According to r2SCAN+rVV10, SnAu2Br2F4 (space group Fmmm) has a total magnetic moment per atom of 0.00 Bohr magnetons per atom.
At the DFT (PBE) level, ScLaAs (space group I4/mmm) shows a total magnetic moment per atom of 0.14 Bohr magnetons per atom.
According to r2SCAN+U, FeCsGeO4 (space group P321) has a total magnetic moment per atom of 0.00 Bohr magnetons per atom.
According to r2SCAN+rVV10, Ru2SbS3 (space group C2/m) has a total magnetic moment per atom of 0.00 Bohr magnetons per atom.